{"compound": "La2Cu2Ga", "space_group": "Cmmm, No. 65", "method": "r²SCAN", "field gradient Vzz (La) [×10²¹ V/m²]": 7.71, "field gradient's asymmetry (La)": 0.73, "quadrupole coupling size (La) [MHz]": 38.4, "highest NQR line (La) [MHz]": 7.77, "field gradient Vzz (Cu) [×10²¹ V/m²]": 6.60, "field gradient's asymmetry (Cu)": 0.04}
{"compound": "RaCaAs2", "space_group": "P-6m2, No. 187", "method": "r2SCAN+rVV10", "field gradient Vzz (As) [×10²¹ V/m²]": 31.1, "field gradient's asymmetry (As)": 0.00, "quadrupole coupling size (As) [MHz]": 234, "highest NQR line (As) [MHz]": 117}
{"compound": "Na2ZnSiO4", "space_group": "Pc, No. 7", "method": "r²SCAN", "field gradient Vzz (Zn) [×10²¹ V/m²]": 0.87, "field gradient's asymmetry (Zn)": 0.25, "quadrupole coupling size (Zn) [MHz]": 2.56, "highest NQR line (Zn) [MHz]": 0.759, "field gradient Vzz (Si) [×10²¹ V/m²]": -0.25, "field gradient's asymmetry (Si)": 0.72}
{"compound": "MgZrRuRh", "space_group": "P4mm, No. 99", "method": "r²SCAN", "field gradient Vzz (Mg) [×10²¹ V/m²]": -0.06, "field gradient's asymmetry (Mg)": 0.00, "quadrupole coupling size (Mg) [MHz]": 0.272, "highest NQR line (Mg) [MHz]": 0.082, "field gradient Vzz (Zr) [×10²¹ V/m²]": 0.82, "field gradient's asymmetry (Zr)": 0.00}
{"compound": "CsRbCaH4", "space_group": "I4mm, No. 107", "method": "r²SCAN", "field gradient Vzz (Cs) [×10²¹ V/m²]": -1.55, "field gradient's asymmetry (Cs)": 0.00, "quadrupole coupling size (Cs) [MHz]": 0.129, "highest NQR line (Cs) [MHz]": 0.028, "field gradient Vzz (Rb) [×10²¹ V/m²]": -0.104, "field gradient's asymmetry (Rb)": 0.00}
{"compound": "RbCuZrTe3", "space_group": "P21/m, No. 11", "method": "r2SCAN+rVV10", "field gradient Vzz (Rb) [×10²¹ V/m²]": -2.23, "field gradient's asymmetry (Rb)": 0.13, "quadrupole coupling size (Rb) [MHz]": 7.20, "highest NQR line (Rb) [MHz]": 3.61, "field gradient Vzz (Cu) [×10²¹ V/m²]": 2.06, "field gradient's asymmetry (Cu)": 0.07}
{"compound": "Y4RhAl", "space_group": "F-43m, No. 216", "method": "r²SCAN", "field gradient Vzz (Rh) [×10²¹ V/m²]": 9.99, "field gradient's asymmetry (Rh)": 0.00, "field gradient Vzz (Al) [×10²¹ V/m²]": 1.24, "field gradient's asymmetry (Al)": 0.00, "quadrupole coupling size (Al) [MHz]": 4.38, "highest NQR line (Al) [MHz]": 1.31}
{"compound": "YMnSi", "space_group": "P4/nmm, No. 129", "method": "r²SCAN", "field gradient Vzz (Si) [×10²¹ V/m²]": 0.63, "field gradient's asymmetry (Si)": 0.00}